ordered Ga₀.₂₅Al₀.₇₅P₀.₅Sb₀.₅ (Cm) by PET-OMat-S (machine-learned potential) → G_H 32.67 GPa, Young's modulus (Voigt–Reuss–Hill average) 82.67 GPa, largest normal-mode wavenumber at the simulation cell's Brillouin-zone center 405.2 1/cm, Poisson's ratio (Voigt–Reuss–Hill average) 0.265, Vickers hardness (empirical model) 4.933 GPa, v_L (polycrystal) 5.216 km s⁻¹
MoNbS₃Se (Pm), free-standing 2D crystal, 4 ML by r2SCAN+D3(BJ) → cleavage energy E_cl 0.52 J/m2
SnPd₂Ca (Pna2₁) by GGA-PBEsol → cell volume per atom 20.6 Å^3/atom
Sc6P2As3Sb (C2/m) by r2SCAN+SOC → average DOS within approximately ±0.4 eV of the Fermi level 0.134 states/eV per atom
FrTlCl3 (Fm-3m), (110) surface, 7.8 Å film by HSE → mean NN distance 2.823 angstrom, slab thickness between the outermost nuclei 6.794 angstrom, closest atom–atom distance 2.504 angstrom
(11-20) BiHgAs surface (R3m), 8.0 Å thick film by r²SCAN → electron affinity 3.76 eV
Al₂BaO₄ (P6₃22), Fe atom occupying an Al lattice site (Fe_Al), dopant: Fe, 25% by LDA → calculated largest energy gap near the Fermi level 1.668 eV, calculated E_LUMO − E_HOMO 1.668 eV [expt.: undoped Al2BaO4 (P63): band gap 5.8 eV (approximate)]
ordered Cs₀.₅K₀.₅NaTe (P4mm) by HSE → calculated largest energy gap near the Fermi level 2.669 eV, calculated E_LUMO − E_HOMO 2.669 eV
ordered CdSe₀.₂₅S₀.₇₅ (Amm2) by r²SCAN → calculated band gap E_g 1.29 eV
AlCuCaBa (R3m), neutral vacant Al site (Va_Al), 28-atom host supercell by GGA-PBEsol → average DOS within approximately ±0.4 eV of the Fermi level 0.912 states/eV per atom
BiRh₃Mg₃ (R-3m), As atom occupying a Bi lattice site (As_Bi), 1-in-4 replacement by r2SCAN+rVV10 (remark: doubtful: it includes the strain energy of another functional's geometry) → energy of substitution -0.78 eV
(100) Ga₂MoNb₂ surface (P4/mbm), 10.1 Å thick film by r2SCAN+SOC (remark: doubtful: it includes the strain energy of another functional's geometry) → specific surface energy 2.59 J/m2